DFT results

- YAuTe₂ (Cm): DFT-HSE06 calculated band gap 0.6 eV